DFT results

formula; space group; functional; calculated band gap E_g [eV]
Ba2Ag; P-3m1; hybrid DFT (HSE06); 0.00